Simulation summary

cubic perovskite SrGeO3 by AM05 => C33 305 GPa, C44 149 GPa, C66 149 GPa
zinc-blende AlP by optB88-vdW => C33 127 GPa, C44 62.8 GPa, C66 62.8 GPa
wurtzite BeO by HSE06+D3 => C33 521 GPa, C44 153 GPa, C66 172 GPa [experiment: C33 491.6 GPa (bromellite, single crystal), C44 153 GPa (bromellite), C66 163 GPa (single crystal)]
FeAl in Pm-3m by DFT (r2SCAN) => C33 271 GPa, C44 108 GPa, C66 146 GPa
uraninite (UO2) by r2SCAN+D3 => C33 376 GPa, C44 68.7 GPa, C66 68.7 GPa [experiment: C44 64.1 GPa (cubic, single crystal, 298 K)]
Hf2SnC MAX phase in P63/mmc by r2SCANh => C33 260 GPa, C44 104 GPa, C66 91.5 GPa
zircon GdVO4 by DFT (PBEsol) => C33 308 GPa, C44 42.7 GPa, C66 14.2 GPa
orthorhombic SmScO3 in Pnma, No. 62 by r2SCAN+D4 => C33 301 GPa, C44 89.7 GPa, C66 110 GPa